Fe2Sc3Al3O12 (space group Ia-3d) | r2SCAN+U | energy of formation -3.11 eV per atom